SevenNet-l3i5 (machine-learned potential) run on LaNiZnGe₂ [I-4m2, #119] (remark: without LO-TO splitting) finished: highest-frequency Γ mode without LO–TO splitting = 219 cm^-1
HSE03 run on Mo2IrSi3 [P4/mmm], +2% biaxial strain in the (110) plane (remark: without LO-TO splitting) finished: highest-frequency Γ mode without LO–TO splitting = 366 cm^-1
r2SCAN+rVV10 run on HfZr4Se10 [P-3m1], +1% uniaxial strain along [11-20] (remark: without LO-TO splitting) finished: highest-frequency Γ mode without LO–TO splitting = 264 cm^-1
DFT (PBEsol) run on YCo4Ga [F-43m], -3% uniaxial strain along [001] (remark: without LO-TO splitting) finished: highest-frequency Γ mode without LO–TO splitting = 324 cm^-1
DFT (PBEsol) run on Cd₂Hg₂Se₃Te [P3m1, #156] (remark: without LO-TO splitting) finished: highest-frequency Γ mode without LO–TO splitting = 187 cm^-1
DFT (PBEsol) run on PtIr₂Si₄ [R-3m, #166], at 3 GPa (remark: without LO-TO splitting) finished: highest-frequency Γ mode without LO–TO splitting = 395 cm^-1
PET-OMAD-S (machine-learned potential) run on SrAg3Ga2 [P6/mmm] (remark: without LO-TO splitting) finished: highest-frequency Γ mode without LO–TO splitting = 191 cm^-1
DFT (PBEsol) run on Ca₂Al₃GaTe₈ [Pm, #6] (remark: without LO-TO splitting) finished: highest-frequency Γ mode without LO–TO splitting = 348 cm^-1
DFT (r2SCAN) run on MgLa₃Y₂ [P4/mmm, #123], -1.5% uniaxial strain along [110] (remark: doubtful: it relaxed to a cell whose proportions differ from the given one's by over 8%; without LO-TO splitting) finished: highest-frequency Γ mode without LO–TO splitting = 201 cm^-1
DFT (PBEsol) run on LaAuSb [P3m1, #156] (remark: without LO-TO splitting) finished: highest-frequency Γ mode without LO–TO splitting = 166 cm^-1
HSE12 run on δ′-NbN, -1.6% uniaxial strain along [0001] (remark: without LO-TO splitting) finished: highest-frequency Γ mode without LO–TO splitting = 725 cm^-1
hybrid DFT (HSE06) run on Hf4N [Cmmm], on the lattice of Ti4N (remark: without LO-TO splitting) finished: highest-frequency Γ mode without LO–TO splitting = 717 cm^-1
PET-OMat-S (machine-learned potential) run on Mn3Co4Ge [I4/mmm] (remark: without LO-TO splitting) finished: highest-frequency Γ mode without LO–TO splitting = 293 cm^-1
rVV10 run on Ti3STe5 [P3m1], on the lattice of Zr3STe5 (remark: without LO-TO splitting) finished: highest-frequency Γ mode without LO–TO splitting = 265 cm^-1
PET-OMAD-S (machine-learned potential) run on Sc₂ZnAl [P4/mmm, #123] (remark: without LO-TO splitting) finished: highest-frequency Γ mode without LO–TO splitting = 277 cm^-1
DFT (r2SCAN) run on La₄Se₃SCl₄ [Pm, #6], +1.2% biaxial strain in the (001) plane (remark: without LO-TO splitting) finished: highest-frequency Γ mode without LO–TO splitting = 240 cm^-1
SevenNet-l3i5+D3(BJ) (machine-learned potential) run on Ba₃Sc₃Ge₂SbO₁₄ [P321, #150] (remark: without LO-TO splitting) finished: highest-frequency Γ mode without LO–TO splitting = 776 cm^-1
DFT (PBEsol) run on LaRu₂Si₂N [I4/mmm, #139] (remark: without LO-TO splitting) finished: highest-frequency Γ mode without LO–TO splitting = 982 cm^-1
DFT (r2SCAN) run on Mo₂Cr₃Fe [R-3m, #166], at 12 GPa (remark: without LO-TO splitting) finished: highest-frequency Γ mode without LO–TO splitting = 412 cm^-1
HISS run on CaLa₂GeN [P4/mmm, #123] (remark: without LO-TO splitting) finished: highest-frequency Γ mode without LO–TO splitting = 355 cm^-1
DFT (PBEsol) run on NiSn4 [I4/mmm], +2.4% biaxial strain in the (001) plane (remark: without LO-TO splitting) finished: highest-frequency Γ mode without LO–TO splitting = 165 cm^-1
SevenNet-0 (machine-learned potential) run on CdSnAsSb [Cc, #9] (remark: without LO-TO splitting) finished: highest-frequency Γ mode without LO–TO splitting = 191 cm^-1
HISS run on BaTaN2 [R-3m] (remark: without LO-TO splitting) finished: highest-frequency Γ mode without LO–TO splitting = 581 cm^-1
hybrid DFT (HSE06) run on YCo₂Sn [Fm-3m, #225] (remark: doubtful; without LO-TO splitting) finished: highest-frequency Γ mode without LO–TO splitting = 209 cm^-1